Simulation summary

According to r2SCAN on HSE06 geometries, a defect pair of a W atom occupying a Hf lattice site and an Al atom occupying a Hf lattice site in ordered Hf0.5Zr0.5O2 (Pc, monoclinic) (polar orthorhombic phase, Hf and Zr in alternate (001) planes, charge -1, spin 1, about C1 symmetry, nucleus: Zr with 7 O at 2.09 to 2.29 Å, 3.38 Å from the atom with the most spin) (remark: hardly checked against measurements for such a metal; the isotropic part is numerically unsure by about 3 MHz; the isotropic part lacks core polarization; in a test radical the isotropic part was over 25% off the all-electron value) has an a_iso(⁹¹Zr) of -5.53 MHz. According to r2SCAN on HSE06 geometries, a defect pair of a Ga atom occupying a Zr lattice site and a C atom occupying an O lattice site in monoclinic ZrO2 (P21/c, monoclinic) (charge 0, spin 1/2, on the O site with 3 Zr at a mean 2.09 Å, about C1 symmetry, nucleus: Zr with 7 O at 2.05 to 2.30 Å and 1 C at 2.76 Å, 2.76 Å from the atom with the most spin) (remark: this charge is never the stable one; the isotropic part is numerically unsure by about 3 MHz; the isotropic part lacks core polarization; in a test radical the isotropic part was over 25% off the all-electron value) has an a_iso(⁹¹Zr) of 12.7 MHz.